Calculated properties

Task: estimate the HSE06 on r2SCAN geometries result for a Ga atom (neighbours O at 1.88, 1.92, 1.93, 1.94 and 1.97 Å; nearest metal Ga at 2.79 Å; 2.29 Å from the defect) at interstitial H (charge +1; as a hydroxyl; nearest metals Ga at 2.3 Å, Ga at 2.3 Å, Ga at 2.5 Å, Ga at 3.3 Å and Ga at 3.3 Å) in amorphous Ga-Zn oxide (Ga:Zn = 5:1) (remark: such values missed their lab check; a learned potential made the glass).
Answer: ⁷¹Ga NMR quadrupolar coupling parameter C_Q 25.4 MHz and η (EFG) 0.49

Task: estimate the LAK on r2SCAN geometries result for a Ga atom (bonded to 4 O; 3.40 Å from the defect) at interstitial H (charge -1; as H on metal; nearest metals In at 1.8 Å, In at 2.2 Å, In at 2.5 Å, Ga at 3.0 Å and Ga at 3.2 Å) in amorphous indium-gallium oxide (1:1 In:Ga) (remark: such values missed their lab check; a learned potential made the glass; usually not the lowest form at this charge).
Answer: ⁷¹Ga NMR quadrupolar coupling parameter C_Q 14.8 MHz